LiCaLaTeO6 (Pc, monoclinic), (101)-oriented surface
functional: r2SCAN
surface energy γ: 1.00 J/m^2

AcCuSb2 (I4/mmm, tetragonal), (105)-oriented surface
functional: PBEsol
surface energy γ: 0.79 J/m^2